{"formula": "intermetallic Zr₈Ir₅RhCo₂", "sg": "Cm", "xc": "r²SCAN", "electronic DOS in a window of about ±0.4 eV centered on the Fermi energy [states/eV per atom]": 0.622}
{"formula": "intermetallic Ti₂NbSn", "sg": "P4₂/mmc", "case": "cell parameters taken from Ti₂VSn", "xc": "TM", "electronic DOS in a window of about ±0.4 eV centered on the Fermi energy [states/eV per atom]": 1.374}
{"formula": "intermetallic Ca₃Zn₂Ga", "sg": "P3̄m1", "case": "(101̄0) in-plane biaxial strain of +1%, no out-of-plane cell relaxation", "xc": "WC", "electronic DOS in a window of about ±0.4 eV centered on the Fermi energy [states/eV per atom]": 0.572}
{"formula": "ruthenium zirconium nitride (RuZr₅N₅)", "sg": "C2/m", "case": "-1.5% [100] uniaxial strain", "xc": "r²SCAN", "electronic DOS in a window of about ±0.4 eV centered on the Fermi energy [states/eV per atom]": 0.510, "σ (uniaxial, tension positive) [GPa]": -3.028}